At the r2SCAN+rVV10 level, the reaction O-H* + Si(OMe)4 → O-Si(OMe)3* + MeOH (first ligand exchange) on (101) face of α-cristobalite (SiO₂) bearing 4.9 single silanols (≡Si–OH) per square nanometre (1.63 nm² supercell) shows a length of the new Si-O bond in the product of 1.61 Å and a length of the new H-O bond in the product of 0.97 Å.